formula  space group  system  theory  remark  result
WRu2Ni3Al4  P4mm  +3% uniaxial strain along [110]  DFT (PBEsol)  -  DOS within ~0.2 eV of EF 0.633 states/eV per atom; uniaxial stress (tension positive) 7.277 GPa
Ag₇Ga₂  P3̄m1, No. 164  uniaxially strained by +2% along [0001], zero transverse strain  DFT (r2SCAN)  -  DOS within ~0.2 eV of EF 0.262 states/eV per atom; uniaxial stress (tension positive) 2.604 GPa
Ba2CuO3  Immm  +3.6% biaxial strain in the (001) plane, other dimensions held  SCAN  -  DOS within ~0.2 eV of EF 0.119 states/eV per atom; elastic strain energy 23.73 meV/atom; direction-averaged in-plane stress σip (positive for tension) 6.003 GPa
CrMn₂Cu  Fm3̄m, No. 225  -  MS-B86bl  doubtful  DOS within ~0.2 eV of EF 0.643 states/eV per atom; Fermi velocity averaged over the Fermi surface 4.308 10⁵ m/s; degree of spin polarisation around EF -14.81 %; maximum atom-resolved spin moment 3.631 μ_B
delta-Pd2Al3  P-3m1  -  TM  -  DOS within ~0.2 eV of EF 0.239 states/eV per atom
PdPt₅  C2/m, No. 12  at a pressure of 7.5 GPa  DFT (PBEsol)  -  DOS within ~0.2 eV of EF 1.697 states/eV per atom
In2SnGeSe4  P2/m  -  hybrid DFT (HSE06)  -  DOS within ~0.2 eV of EF 0.359 states/eV per atom
Lu3HfN4  Cmmm  -  DFT (r2SCAN)  -  DOS within ~0.2 eV of EF 0.125 states/eV per atom
Ta₂TiMoSi₄  Pmm2, No. 25  -  r2SCAN+SOC  -  DOS within ~0.2 eV of EF 0.402 states/eV per atom
La₂PdPtGe₂N₂  P4̄m2, No. 115  ε_[110] = +1.6%, uniaxial  DFT (r2SCAN)  -  DOS within ~0.2 eV of EF 0.394 states/eV per atom; elastic strain energy 1.203 meV/atom; uniaxial stress (tension positive) 1.381 GPa
Sc₂AlCo₃  R3̄m, No. 166  lattice parameters set to Sc₂FeCo₃ values  AM05  -  DOS within ~0.2 eV of EF 1.249 states/eV per atom
chalcopyrite CuTlTe₂  -  shear strain of +3.38% between the [100] and [001] directions  DFT (r2SCAN)  -  DOS within ~0.2 eV of EF 0.090 states/eV per atom; elastic strain energy 2.798 meV/atom; shear stress 0.841 GPa
Ba₂Ni₄Zn₃Ga  P4̄m2, No. 115  -  DFT (PBEsol)  -  DOS within ~0.2 eV of EF 0.593 states/eV per atom
Ru₃Ni₃Ge₂Si₂  Cm, No. 8  under biaxial strain of +0.5% in the (010) plane  DFT (r2SCAN)  -  DOS within ~0.2 eV of EF 0.665 states/eV per atom; elastic strain energy 0.463 meV/atom; direction-averaged in-plane stress σip (positive for tension) 1.076 GPa
Cr₇Ru  I4/mmm, No. 139  -  DFT (r2SCAN)  doubtful  DOS within ~0.2 eV of EF 0.547 states/eV per atom; degree of spin polarisation around EF 75.91 %; maximum atom-resolved spin moment 2.880 μ_B
RhCo6Al  P-6m2  -  hybrid DFT (HSE06)  -  DOS within ~0.2 eV of EF 0.366 states/eV per atom; degree of spin polarisation around EF -39.58 %; maximum atom-resolved spin moment 1.995 μ_B